r2SCAN run on zinc-blende indium phosphide in F-43m, no. 216, defect pair of a Be dopant on an In site and a P antisite on the In site (BeIn–PIn), charge +1, Cs symmetry, local vibrational mode: the 3rd highest of 14 found about its light atoms (remark: further local modes may be missing; the cell may be too small) finished: share of the mode's kinetic energy (on a P 2.29 Å from the defect's Be) = 0.03, angle of the motion from a ⟨110⟩ direction (for the defect's P) = 15 degrees
r2SCAN run on 3C-silicon carbide in F-43m, no. 216, defect pair of a B dopant on a Si site and a C antisite on the Si site (BSi–CSi), 3C polytype, charge 0, Cs symmetry, local vibrational mode: the 3rd highest of 6, mostly of atoms other than the defect's C and B, in a phonon gap finished: share of the mode's kinetic energy (on a C 1.65 Å from the defect's B, the 3rd highest in share of 3 such) = 0.03
r2SCAN run on gallium antimonide-I, S dopant on a Sb site (SSb), charge +1, Td symmetry, local vibrational mode: the only one, mostly of atoms other than the defect's S, in a phonon gap finished: share of the mode's kinetic energy (on a Ga 2.56 Å from the defect's S, the higher in share of 2 such) = 0.16, share of the mode's kinetic energy (on a Ga 2.55 Å from the defect's S, the higher in share of 2 such) = 0.14, share of the mode's kinetic energy (on a Ga 2.55 Å from the defect's S, the lower in share of 2 such) = 0.14, share of the mode's kinetic energy (on a Ga 2.56 Å from the defect's S, the lower in share of 2 such) = 0.13
r2SCAN run on molybdenite (molybdenum disulfide) in P6_3/mmc, no. 194, defect pair of a Re dopant on a Mo site and a H interstitial (Re_Mo–H_i), 2H polytype, at the measured lattice, charge 0, Cs symmetry, local vibrational mode: the highest of 3, mainly a stretch of S-H finished: share of the mode's kinetic energy (on the defect's H) = 0.97, share of the mode's kinetic energy (on an S 1.39 Å from the defect's H) = 0.03, angle of the motion from the c axis (for the defect's H) = 54 degrees
r2SCAN run on hexagonal lanthanum oxide, defect pair of a N dopant on an O site and a La vacancy defect (NO–VLa), charge +4, at a 4-fold site of O, C1 symmetry, local vibrational mode: the 5th highest of 6, mostly of atoms other than the defect's N finished: share of the mode's kinetic energy (on an O 1.28 Å from the defect's N) = 0.40, share of the mode's kinetic energy (on an O 1.24 Å from the defect's N, the higher in share of 2 such) = 0.27, share of the mode's kinetic energy (on an O 1.24 Å from the defect's N, the lower in share of 2 such) = 0.25, share of the mode's kinetic energy (on the defect's N) = 0.08
r2SCAN run on HfO2 in Pca21, N on O's site next to Sr on Hf's site, charge +2, at a 3-fold site of O, C1 symmetry, local vibrational mode: the 2nd highest of 2, an asymmetric O-N-O stretch finished: share of the mode's kinetic energy (on the defect's N) = 0.57, share of the mode's kinetic energy (on an O 1.37 Å from the defect's N) = 0.29, share of the mode's kinetic energy (on an O 1.35 Å from the defect's N) = 0.12
r2SCAN run on zinc-blende GaAs in F-43m, B on Ga's site next to O on As's site, charge -1, Cs symmetry, local vibrational mode: the highest of 4, mainly a stretch of O-B finished: share of the mode's kinetic energy (on the defect's B) = 0.60, share of the mode's kinetic energy (on the defect's O) = 0.40, angle of the motion from a ⟨111⟩ direction (for the defect's B) = 5 degrees
r2SCAN run on cubic Y2O3 in Ia-3, Hf on Y's site next to Si on Y's site, charge -1, C1 symmetry, local vibrational mode: the 2nd highest of 2 found about its light atoms, mainly a stretch of O-Si finished: share of the mode's kinetic energy (on an O 1.72 Å from the defect's Si) = 0.59, share of the mode's kinetic energy (on the defect's Si) = 0.24, share of the mode's kinetic energy (on an O 1.71 Å from the defect's Si) = 0.02, angle of the motion from a ⟨110⟩ direction (for the defect's Si) = 22 degrees
r2SCAN run on wurtzite gallium nitride, defect pair of a Sn dopant on a Ga site and the N self-interstitial (Sn_Ga–N_i), charge 0, C1 but nearly Cs symmetry, local vibrational mode: the highest of 4 finished: share of the mode's kinetic energy (on the defect's N) = 0.49, share of the mode's kinetic energy (on an N 1.57 Å from the defect's N) = 0.45, angle of the motion from the c axis (for the defect's N) = 73 degrees
r2SCAN run on 2H-tungsten diselenide, defect pair of a N dopant on a Se site and a Se vacancy defect (NSe–VSe), 2H polytype, at the measured lattice, charge +1, C3v symmetry, local vibrational mode: the highest of 2, 2-fold degenerate finished: share of the mode's kinetic energy (on the defect's N) = 0.96
r2SCAN run on α-quartz germanium dioxide, Si dopant on a Ge site (SiGe), charge 0, C2 symmetry, local vibrational mode: the 5th highest of 10, in a phonon gap finished: share of the mode's kinetic energy (on a nearby Ge, the 2nd highest in share of 4 such) = 0.04, share of the mode's kinetic energy (on a nearby Ge, the 3rd highest in share of 4 such) = 0.04, share of the mode's kinetic energy (on a nearby Ge, the 4th highest in share of 4 such) = 0.02, angle of the motion from the c axis (for the defect's Si) = 87 degrees
r2SCAN run on diamond-cubic germanium, defect pair of Al on a lattice site and a H interstitial (Al_Ge–H_i), at the measured lattice, charge 0, Cs symmetry, local vibrational mode: the 3rd highest of 5 (remark: the cell may be too small) finished: share of the mode's kinetic energy (on the defect's Al) = 0.75, share of the mode's kinetic energy (on a Ge 2.41 Å from the defect's Al, the higher in share of 2 such) = 0.11, share of the mode's kinetic energy (on a Ge 2.41 Å from the defect's Al, the lower in share of 2 such) = 0.11, share of the mode's kinetic energy (on the defect's H) = 0.02, angle of the motion from a ⟨110⟩ direction (for the defect's Al) = 1 degrees
r2SCAN run on bixbyite indium oxide, defect pair of a C dopant on an O site and a F dopant on an O site (CO–FO), charge +1, C1 symmetry, local vibrational mode: the 3rd highest of 3, mostly of atoms other than the defect's C and F, in a phonon gap (remark: may lie within the host's longitudinal optical band) finished: share of the mode's kinetic energy (on an O 1.58 Å from the defect's C) = 0.63, share of the mode's kinetic energy (on an In 2.12 Å from the defect's C) = 0.03
r2SCAN run on wurtzite ZnO in P63mc, Cu on Zn's site next to interstitial Li, charge +1, C1 symmetry, local vibrational mode: the 2nd highest of 2, mostly of atoms other than the defect's Li, in a phonon gap finished: share of the mode's kinetic energy (on an O 1.88 Å from the defect's Li) = 0.52, share of the mode's kinetic energy (on a nearby O) = 0.12, share of the mode's kinetic energy (on a Zn 2.47 Å from the defect's Li) = 0.11, share of the mode's kinetic energy (on a Zn 2.48 Å from the defect's Li) = 0.10
r2SCAN run on zinc-blende ZnTe, defect pair of a Cl dopant on a Te site and a P dopant on a Te site (ClTe–PTe), charge 0, Cs symmetry, local vibrational mode: the 8th highest of 9, mostly of atoms other than the defect's P and Cl, in a phonon gap finished: share of the mode's kinetic energy (on a nearby Te, the 2nd highest in share of 3 such) = 0.04, share of the mode's kinetic energy (on a Zn 2.61 Å from the defect's Cl) = 0.03, share of the mode's kinetic energy (on a nearby Te, the 3rd highest in share of 3 such) = 0.03
r2SCAN run on 2H-aluminum nitride, defect pair of an Y dopant on an Al site and a H interstitial (Y_Al–H_i), charge -1, Cs symmetry, local vibrational mode: the 2nd highest of 3 finished: share of the mode's kinetic energy (on the defect's H) = 0.97, angle of the motion from the c axis (for the defect's H) = 89 degrees